DFT results

At the HSE06 on r2SCAN geometries level, diamond (Fd-3m) with 0.781% of the C atoms replaced by Te (1.4×10²¹ cm⁻³) (regular array of uncharged dopant atoms, r2SCAN-optimized cell of the undoped host, site point group 3m, spin-orbit effects omitted) (remark: not checked against measurements; another form is close in energy, and other methods may prefer it) shows a ΔE_V on doping (host-core aligned) of 0.054 eV, a band-unfolding weight of the VBM state of 93 %, a VBM weight on Te of 3.9 %, a CBM energy of the doped crystal relative to the pristine CBM, after alignment at the host cores of -0.048 eV, an unfolded weight at the conduction band edge E_c of 78 % and a Te-projected weight of the conduction-band edge of 9.9 %.
According to TASK on r2SCAN geometries, F-43m AlAs with [Te_As] = 1.4×10²¹ cm⁻³ (6.25% of As sites) (non-SOC calculation, ordered array of neutral impurities, host at its undoped r2SCAN lattice constants) (remark: not checked against measurements) has a ΔE_V on doping (host-core aligned) of -0.098 eV, a band-unfolding weight of the VBM state of 100 %, a VBM weight on Te of 5.7 %, a CBM energy of the doped crystal relative to the pristine CBM, after alignment at the host cores of -0.161 eV, an unfolded weight at the conduction band edge E_c of 99 % and a Te-projected weight of the conduction-band edge of 4.6 %.
According to HSE06 on r2SCAN geometries, CdTe (F-43m) with P on 6.25% of the Te sites (9.0×10²⁰ cm⁻³) (periodic array of neutral dopants, at the undoped r2SCAN+rVV10 lattice, no spin-orbit coupling) (remark: not checked against measurements) has a ΔE_V on doping (host-core aligned) of 0.098 eV, a band-unfolding weight of the VBM state of 97 %, a VBM weight on P of 6.2 %, a CBM energy of the doped crystal relative to the pristine CBM, after alignment at the host cores of 0.021 eV, an unfolded weight at the conduction band edge E_c of 99 % and a P-projected weight of the conduction-band edge of 3.3 %.
According to r2SCAN on r2SCAN+rVV10 geometries, 2H-MoSe2:F (P63/mmc, [F] = 3.2×10²⁰ cm⁻³, 1% of Se sites) (bulk layered, fixed cell of the undoped crystal (r2SCAN+rVV10), periodic neutral dopants, mirror-only m site, SOC excluded) (remark: not checked against measurements; another form is close in energy, and other methods may prefer it) has a ΔE_V on doping (host-core aligned) of -0.002 eV, a band-unfolding weight of the VBM state of 99 %, a VBM weight on F of 0.1 %, an energy of the minority-spin valence band edge relative to the majority-spin edge of 0.008 eV, a CBM energy of the doped crystal relative to the pristine CBM, after alignment at the host cores of 0.001 eV and an unfolded weight at the conduction band edge E_c of 92 %.
At the HSE06 on r2SCAN geometries level, bulk Ge (Fd-3m) containing Pb_Ge defects at a site fraction of 0.781% (3.4×10²⁰ cm⁻³) (non-SOC calculation, ordered array of neutral impurities, host at its undoped r2SCAN lattice constants, conduction band edge defined at L) (remark: not checked against measurements) shows a ΔE_V on doping (host-core aligned) of 0.024 eV, a band-unfolding weight of the VBM state of 98 %, a VBM weight on Pb of 1.6 %, a CBM energy of the doped crystal relative to the pristine CBM, after alignment at the host cores of 0.002 eV, an unfolded weight at the conduction band edge E_c of 99 % and a Pb-projected weight of the conduction-band edge of 0.7 %.
According to LAK on r2SCAN geometries, ZnSe (F-43m) at a substitutional Ga doping level of 3.4×10²⁰ cm⁻³ (Zn-site dopant fraction x = 1.56%) (non-SOC calculation, ordered array of neutral impurities, host at its undoped r2SCAN lattice constants) (remark: not checked against measurements; its carriers are neither clearly free nor bound) has a ΔE_V on doping (host-core aligned) of -0.013 eV, a band-unfolding weight of the VBM state of 99 %, a VBM weight on Ga of 0.1 % and an energy of the minority-spin valence band edge relative to the majority-spin edge of 0.004 eV.
At the HSE06 on r2SCAN geometries level, ZnSe (F-43m) at a substitutional Br doping level of 6.9×10²⁰ cm⁻³ (Se-site dopant fraction x = 3.12%) (non-SOC calculation, ordered array of neutral impurities, host at its undoped r2SCAN lattice constants) (remark: not checked against measurements) shows a ΔE_V on doping (host-core aligned) of -0.071 eV, a band-unfolding weight of the VBM state of 97 %, a VBM weight on Br of 0.8 %, a CBM energy of the doped crystal relative to the pristine CBM, after alignment at the host cores of -0.132 eV, an unfolded weight at the conduction band edge E_c of 99 % and a Br-projected weight of the conduction-band edge of 1.2 %.
At the TASK on r2SCAN geometries level, lead-doped R3m InGaZnO4 with a dopant concentration of 3.1×10²¹ cm⁻³ (25% of the indium sites) (Ga and Zn on separate crystal planes, periodically arranged neutral dopants, cell fixed to the undoped r2SCAN one, spin-orbit interaction omitted) (remark: not checked against measurements; its carriers are neither clearly free nor bound) shows a ΔE_V on doping (host-core aligned) of -0.006 eV, a band-unfolding weight of the VBM state of 99 %, a VBM weight on Pb of 0.1 % and an energy of the minority-spin valence band edge relative to the majority-spin edge of 0.009 eV.
At the DFT-r2SCAN level, GaN (P63mc) with P on 1.39% of the N sites (6.1×10²⁰ cm⁻³) (periodic array of neutral dopants, at the undoped r2SCAN lattice, no spin-orbit coupling) (remark: not checked against measurements) shows a ΔE_V on doping (host-core aligned) of 0.048 eV, a band-unfolding weight of the VBM state of 95 %, a VBM weight on P of 8.6 %, a CBM energy of the doped crystal relative to the pristine CBM, after alignment at the host cores of 0.044 eV, an unfolded weight at the conduction band edge E_c of 98 % and a P-projected weight of the conduction-band edge of 0.5 %.
According to DFT-r2SCAN, BAs (F-43m) with Be on 1.56% of the B sites (5.7×10²⁰ cm⁻³) (periodic array of neutral dopants, at the undoped r2SCAN lattice, no spin-orbit coupling) (remark: not checked against measurements) has a ΔE_V on doping (host-core aligned) of 0.083 eV, a band-unfolding weight of the VBM state of 96 %, a VBM weight on Be of 1.6 %, a CBM energy of the doped crystal relative to the pristine CBM, after alignment at the host cores of 0.039 eV, an unfolded weight at the conduction band edge E_c of 99 % and a Be-projected weight of the conduction-band edge of 0.4 %.
According to DFT-r2SCAN, anatase TiO2:H (I41/amd) with H_O on 0.781% of O sites, 4.6×10²⁰ cm⁻³ (non-SOC calculation, ordered array of neutral impurities, host at its undoped r2SCAN lattice constants) (remark: not checked against measurements) has a ΔE_V on doping (host-core aligned) of -0.025 eV, a band-unfolding weight of the VBM state of 98 %, a VBM weight on H of 0.0 %, a CBM energy of the doped crystal relative to the pristine CBM, after alignment at the host cores of 0.020 eV, an unfolded weight at the conduction band edge E_c of 99 % and a H-projected weight of the conduction-band edge of 0.0 %.
At the HSE06 on r2SCAN geometries level, β-Ga2O3 (C2/m) with V on 8.33% of the Ga sites (3.2×10²¹ cm⁻³) (periodic array of neutral dopants, site beside 6 O, at the undoped r2SCAN lattice, no spin-orbit coupling) (remark: not checked against measurements) shows a ΔE_V on doping (host-core aligned) of -0.019 eV, a band-unfolding weight of the VBM state of 98 %, a VBM weight on V of 0.3 %, an energy of the minority-spin valence band edge relative to the majority-spin edge of 0.007 eV, a CBM energy of the doped crystal relative to the pristine CBM, after alignment at the host cores of 0.229 eV and an unfolded weight at the conduction band edge E_c of 96 %.
According to HSE06 on r2SCAN geometries, Ta-substituted rutile GeO2 (P42/mnm) ([Ta] = 2.2×10²¹ cm⁻³, 6.25% of Ge sites) (non-SOC calculation, ordered array of neutral impurities, host at its undoped r2SCAN lattice constants) (remark: not checked against measurements) has a ΔE_V on doping (host-core aligned) of -0.024 eV, a band-unfolding weight of the VBM state of 99 %, a VBM weight on Ta of 0.1 %, an energy of the minority-spin valence band edge relative to the majority-spin edge of -0.004 eV, a CBM energy of the doped crystal relative to the pristine CBM, after alignment at the host cores of 0.281 eV and an unfolded weight at the conduction band edge E_c of 91 %.
At the LAK on r2SCAN geometries level, cubic SrTiO3:Zr (Pm-3m) with Zr_Ti on 3.7% of Ti sites, 6.2×10²⁰ cm⁻³ (non-SOC calculation, ordered array of neutral impurities, host at its undoped r2SCAN lattice constants) (remark: not checked against measurements; forms that distort the whole host were lower) shows a ΔE_V on doping (host-core aligned) of -0.017 eV, a band-unfolding weight of the VBM state of 100 %, a VBM weight on Zr of 0.0 %, a CBM energy of the doped crystal relative to the pristine CBM, after alignment at the host cores of 0.020 eV, an unfolded weight at the conduction band edge E_c of 89 % and a Zr-projected weight of the conduction-band edge of 0.3 %.
At the DFT-r2SCAN level, F-43m AlSb with [Si_Sb] = 1.1×10²¹ cm⁻³ (6.25% of Sb sites) (neutral dopant repeated periodically, cell clamped at the dopant-free r2SCAN+rVV10 lattice, SO coupling ignored) (remark: not checked against measurements) shows a ΔE_V on doping (host-core aligned) of 0.117 eV, a band-unfolding weight of the VBM state of 99 %, a VBM weight on Si of 3.9 %, a CBM energy of the doped crystal relative to the pristine CBM, after alignment at the host cores of 0.073 eV, an unfolded weight at the conduction band edge E_c of 99 % and a Si-projected weight of the conduction-band edge of 1.4 %.
At the DFT-r2SCAN level, CdTe (F-43m) with In on 1.56% of the Cd sites (2.3×10²⁰ cm⁻³) (periodic array of neutral dopants, at the undoped r2SCAN+rVV10 lattice, no spin-orbit coupling) (remark: not checked against measurements) shows a ΔE_V on doping (host-core aligned) of -0.014 eV, a band-unfolding weight of the VBM state of 99 %, a VBM weight on In of 0.1 %, a CBM energy of the doped crystal relative to the pristine CBM, after alignment at the host cores of -0.078 eV, an unfolded weight at the conduction band edge E_c of 92 % and an In-projected weight of the conduction-band edge of 6.7 %.
According to r2SCAN on r2SCAN+rVV10 geometries, 2H-MoSe2 (P63/mmc) with F on 2.08% of the Se sites (6.7×10²⁰ cm⁻³) (bulk layered crystal, periodic array of neutral dopants, at the undoped r2SCAN+rVV10 lattice, site symmetry m, no spin-orbit coupling) (remark: not checked against measurements; another form is close in energy, and other methods may prefer it) has a ΔE_V on doping (host-core aligned) of -0.007 eV, a band-unfolding weight of the VBM state of 98 %, a VBM weight on F of 0.2 %, an energy of the minority-spin valence band edge relative to the majority-spin edge of 0.016 eV, a CBM energy of the doped crystal relative to the pristine CBM, after alignment at the host cores of 0.000 eV and an unfolded weight at the conduction band edge E_c of 86 %.
At the TASK on r2SCAN geometries level, In2O3:S (Ia-3, [S] = 4.8×10²⁰ cm⁻³, 1.04% of O sites) (non-SOC calculation, ordered array of neutral impurities, host at its undoped r2SCAN lattice constants) (remark: not checked against measurements) shows a ΔE_V on doping (host-core aligned) of -0.006 eV, a band-unfolding weight of the VBM state of 95 %, a VBM weight on S of 2.1 %, a CBM energy of the doped crystal relative to the pristine CBM, after alignment at the host cores of 0.040 eV, an unfolded weight at the conduction band edge E_c of 99 % and a S-projected weight of the conduction-band edge of 0.6 %.
At the DFT-r2SCAN level, Zn2SnO4 (P4122) with Zr on 25% of the Sn sites (3.1×10²¹ cm⁻³) (periodic array of neutral dopants, at the undoped r2SCAN lattice, no spin-orbit coupling) (remark: not checked against measurements) shows a ΔE_V on doping (host-core aligned) of -0.022 eV, a band-unfolding weight of the VBM state of 98 %, a VBM weight on Zr of 0.2 %, a CBM energy of the doped crystal relative to the pristine CBM, after alignment at the host cores of 0.319 eV, an unfolded weight at the conduction band edge E_c of 88 % and a Zr-projected weight of the conduction-band edge of 1.3 %.
According to HSE06 on r2SCAN+rVV10 geometries, HfS2 (P-3m1) with N on 5.56% of the S sites (1.7×10²¹ cm⁻³) (bulk layered crystal, periodic array of neutral dopants, at the undoped r2SCAN+rVV10 lattice, no spin-orbit coupling) (remark: not checked against measurements) has a ΔE_V on doping (host-core aligned) of 0.044 eV, a band-unfolding weight of the VBM state of 93 %, a VBM weight on N of 0.5 %, a CBM energy of the doped crystal relative to the pristine CBM, after alignment at the host cores of 0.255 eV, an unfolded weight at the conduction band edge E_c of 86 % and a N-projected weight of the conduction-band edge of 0.8 %.
At the DFT-r2SCAN level, substitutionally S-doped InAlP2 (P-4m2, 1.56% of P sites, 3.4×10²⁰ cm⁻³) (periodically doped ordered alloy, neutral impurities, r2SCAN cell parameters from before doping, excluding SOC) (remark: not checked against measurements) shows a ΔE_V on doping (host-core aligned) of -0.023 eV, a band-unfolding weight of the VBM state of 98 %, a VBM weight on S of 0.3 %, a CBM energy of the doped crystal relative to the pristine CBM, after alignment at the host cores of -0.040 eV, an unfolded weight at the conduction band edge E_c of 87 % and a S-projected weight of the conduction-band edge of 2.9 %.
At the DFT-r2SCAN level, V-substituted SiGe (F-43m, Ge-site dopant fraction 6.25%, dopant concentration 1.5×10²¹ cm⁻³) (periodically doped ordered alloy, neutral impurities, r2SCAN cell parameters from before doping, excluding SOC) (remark: not checked against measurements) shows a ΔE_V on doping (host-core aligned) of -0.165 eV, a band-unfolding weight of the VBM state of 75 %, a VBM weight on V of 20 % and an energy of the minority-spin valence band edge relative to the majority-spin edge of 0.238 eV.
According to TASK on r2SCAN geometries, hexagonal GaN (P63mc) with Pb substituting for 2.78% of the Ga atoms (1.2×10²¹ cm⁻³) (non-SOC calculation, ordered array of neutral impurities, host at its undoped r2SCAN lattice constants) (remark: not checked against measurements) has a ΔE_V on doping (host-core aligned) of 0.015 eV, a band-unfolding weight of the VBM state of 91 %, a VBM weight on Pb of 1.0 % and an energy of the minority-spin valence band edge relative to the majority-spin edge of 0.068 eV.
According to LAK on r2SCAN geometries, Sc-doped GaN (P63mc, 1.39% of Ga sites substituted, 6.1×10²⁰ cm⁻³) (non-SOC calculation, ordered array of neutral impurities, host at its undoped r2SCAN lattice constants) (remark: not checked against measurements) has a ΔE_V on doping (host-core aligned) of -0.026 eV, a band-unfolding weight of the VBM state of 99 %, a VBM weight on Sc of 0.4 %, a CBM energy of the doped crystal relative to the pristine CBM, after alignment at the host cores of 0.031 eV, an unfolded weight at the conduction band edge E_c of 99 % and a Sc-projected weight of the conduction-band edge of 0.2 %.
According to HSE06 on r2SCAN geometries, Ge-doped InN (P63mc, 2.78% of In sites substituted, 8.9×10²⁰ cm⁻³) (non-SOC calculation, ordered array of neutral impurities, host at its undoped r2SCAN lattice constants) (remark: not checked against measurements) has a ΔE_V on doping (host-core aligned) of -0.032 eV, a band-unfolding weight of the VBM state of 94 %, a VBM weight on Ge of 0.2 %, a CBM energy of the doped crystal relative to the pristine CBM, after alignment at the host cores of -0.142 eV, an unfolded weight at the conduction band edge E_c of 98 % and a Ge-projected weight of the conduction-band edge of 1.5 %.
According to DFT-r2SCAN, cubic BN (F-43m) containing 1.3×10²¹ cm⁻³ substitutional Se on N sites (1.56% site fraction) (non-SOC calculation, ordered array of neutral impurities, host at its undoped r2SCAN lattice constants) (remark: not checked against measurements) has a ΔE_V on doping (host-core aligned) of 0.076 eV, a band-unfolding weight of the VBM state of 92 %, a VBM weight on Se of 5.5 %, a CBM energy of the doped crystal relative to the pristine CBM, after alignment at the host cores of -0.129 eV, an unfolded weight at the conduction band edge E_c of 99 % and a Se-projected weight of the conduction-band edge of 3.5 %.
According to TASK on r2SCAN geometries, cubic BN (F-43m) containing 2.7×10²¹ cm⁻³ substitutional Ge on B sites (3.12% site fraction) (non-SOC calculation, ordered array of neutral impurities, host at its undoped r2SCAN lattice constants) (remark: not checked against measurements) has a ΔE_V on doping (host-core aligned) of -0.074 eV, a band-unfolding weight of the VBM state of 98 %, a VBM weight on Ge of 0.9 %, a CBM energy of the doped crystal relative to the pristine CBM, after alignment at the host cores of -0.269 eV, an unfolded weight at the conduction band edge E_c of 98 % and a Ge-projected weight of the conduction-band edge of 9.8 %.
At the TASK on r2SCAN+rVV10 geometries level, 2H-MoS2:Cl (P63/mmc, [Cl] = 5.8×10²⁰ cm⁻³, 1.56% of S sites) (bulk layered, fixed cell of the undoped crystal (r2SCAN+rVV10), periodic neutral dopants, mirror-only m site, SOC excluded) (remark: not checked against measurements; another form is close in energy, and other methods may prefer it) shows a ΔE_V on doping (host-core aligned) of -0.012 eV, a band-unfolding weight of the VBM state of 99 %, a VBM weight on Cl of 0.2 %, an energy of the minority-spin valence band edge relative to the majority-spin edge of 0.019 eV, a CBM energy of the doped crystal relative to the pristine CBM, after alignment at the host cores of -0.011 eV and an unfolded weight at the conduction band edge E_c of 76 %.
According to TASK on r2SCAN+rVV10 geometries, oxygen-doped 2H-MoSe2 (P63/mmc) at a doping concentration of 2.0×10²¹ cm⁻³ (6.25% of Se sites) (layered bulk, periodic dopants (q = 0), undoped r2SCAN+rVV10 cell, w/o SOC) (remark: not checked against measurements) has a ΔE_V on doping (host-core aligned) of 0.175 eV, a band-unfolding weight of the VBM state of 81 %, a VBM weight on O of 8.5 %, a CBM energy of the doped crystal relative to the pristine CBM, after alignment at the host cores of 0.102 eV, an unfolded weight at the conduction band edge E_c of 86 % and an O-projected weight of the conduction-band edge of 1.1 %.
According to DFT-r2SCAN, Ce-doped Zn2SnO4 (P4122), 12.5% Ce_Zn, 3.1×10²¹ cm⁻³ (periodic supercell, dopant charge state q = 0, site next to 4 O, undoped r2SCAN cell parameters, SOC not included) (remark: not checked against measurements) has a ΔE_V on doping (host-core aligned) of -0.113 eV, a band-unfolding weight of the VBM state of 85 %, a VBM weight on Ce of 0.6 %, an energy of the minority-spin valence band edge relative to the majority-spin edge of 0.000 eV, a CBM energy of the doped crystal relative to the pristine CBM, after alignment at the host cores of 0.064 eV and an unfolded weight at the conduction band edge E_c of 84 %.
At the HSE06 on r2SCAN geometries level, InSb (F-43m) at a substitutional Sn doping level of 9.0×10²⁰ cm⁻³ (In-site dopant fraction x = 6.25%) (neutral dopant repeated periodically, cell clamped at the dopant-free r2SCAN+rVV10 lattice, SO coupling ignored) (remark: not checked against measurements) shows a ΔE_V on doping (host-core aligned) of -0.067 eV, a band-unfolding weight of the VBM state of 99 %, a VBM weight on Sn of 1.0 %, a CBM energy of the doped crystal relative to the pristine CBM, after alignment at the host cores of -0.207 eV, an unfolded weight at the conduction band edge E_c of 95 % and a Sn-projected weight of the conduction-band edge of 4.7 %.
At the TASK on r2SCAN geometries level, F-43m 3C-SiC with 1.56% Tl occupancy of the C site (7.6×10²⁰ cm⁻³) (non-SOC calculation, ordered array of neutral impurities, host at its undoped r2SCAN lattice constants) (remark: not checked against measurements) shows a ΔE_V on doping (host-core aligned) of -0.116 eV, a band-unfolding weight of the VBM state of 88 %, a VBM weight on Tl of 0.6 %, an energy of the minority-spin valence band edge relative to the majority-spin edge of 0.010 eV, a CBM energy of the doped crystal relative to the pristine CBM, after alignment at the host cores of -0.014 eV and an unfolded weight at the conduction band edge E_c of 96 %.